First-principles data

Sr<sub>3</sub>La<sub>3</sub>Si<sub>4</sub> (C2, no. 5), neutral v<sub>Sr</sub> (12-fold site), 30 atoms per supercell / HISS / near-Fermi-level density of states (DOS, window half-width ≈ 0.4 eV): 0.532 states/eV per atom
Ta<sub>3</sub>W (P4/mmm, no. 123), Hf<sub>W</sub>, 1 out of 8 / mTASK / near-Fermi-level density of states (DOS, window half-width ≈ 0.4 eV): 0.994 states/eV per atom
LiAgMn<sub>2</sub>TiSe<sub>6</sub> (P312, no. 149) / r2SCAN meta-GGA / near-Fermi-level density of states (DOS, window half-width ≈ 0.4 eV): 0.339 states/eV per atom / degree of spin polarisation around E<sub>F</sub>: 90.36 % / highest spin moment of any atom: 4.163 μB / mixing energy relative to Ag<sub>2</sub>Mn<sub>2</sub>TiSe<sub>6</sub> and Li<sub>2</sub>Mn<sub>2</sub>TiSe<sub>6</sub> in the P-31m structure: -5.551 meV per atom
TiAg<sub>2</sub>Cu<sub>3</sub>Al<sub>4</sub> (Cm, no. 8), Cd<sub>Ag</sub> (13-fold site), 1 out of 6 / TM / near-Fermi-level density of states (DOS, window half-width ≈ 0.4 eV): 0.507 states/eV per atom
Ga<sub>2</sub>NAs (R3m, no. 160), S<sub>N</sub>, 1 out of 7 / WC / near-Fermi-level density of states (DOS, window half-width ≈ 0.4 eV): 0.127 states/eV per atom
Ti<sub>10</sub>Ga<sub>6</sub>N (P-31m, no. 162), Sn<sub>Ti</sub> (site 1 of 3), 1 out of 20 / r2SCAN+SOC / near-Fermi-level density of states (DOS, window half-width ≈ 0.4 eV): 0.829 states/eV per atom
TaNi<sub>7</sub>As<sub>2</sub> (I4/mmm, no. 139), neutral v<sub>Ta</sub>, 50 atoms per supercell / DFT (PBEsol) / near-Fermi-level density of states (DOS, window half-width ≈ 0.4 eV): 0.503 states/eV per atom
LaIr2Zn2B (P4/mmm), Sr substituting for La, 1 in 4 / BEEF-vdW / near-Fermi-level density of states (DOS, window half-width ≈ 0.4 eV): 0.331 states/eV per atom
Zr5Ge4 (P63/mcm), Hf substituting for Zr (7-fold site), 1 in 20 / DFT (PBEsol) / near-Fermi-level density of states (DOS, window half-width ≈ 0.4 eV): 0.519 states/eV per atom
WCr<sub>4</sub> (I4/m, no. 87), neutral W<sub>Cr</sub>, 25 atoms per supercell / r2SCAN-L / near-Fermi-level density of states (DOS, window half-width ≈ 0.4 eV): 0.736 states/eV per atom
Co<sub>3</sub>Si (P6<sub>3</sub>/mmc, no. 194), Pd<sub>Si</sub>, 1 out of 6 / HSE06 hybrid DFT (remark: doubtful: the cells may be in different spin or electronic states, so their differences needn't come from the stated change) / near-Fermi-level density of states (DOS, window half-width ≈ 0.4 eV): 0.281 states/eV per atom / net magnetic moment of the simulation cell (spin only): 33.22 μB
Rh3Sn (Pm-3m), Zn substituting for Sn, 25% Zn / rMS-RPBEl / near-Fermi-level density of states (DOS, window half-width ≈ 0.4 eV): 1.048 states/eV per atom